DFT results

O6OsTi2 in P-42_1m, tetragonal; DFT-r2SCAN; enthalpy of formation -2.54 eV atom⁻¹
SrMn3InAl7Te16 in P1; DFT-HSE06; enthalpy of formation -0.66 eV atom⁻¹
Ra3Mo2O9 in R-3m; r²SCAN+U; enthalpy of formation -2.63 eV atom⁻¹
CaTmAu2 in Fm-3m; MS2; enthalpy of formation -0.75 eV atom⁻¹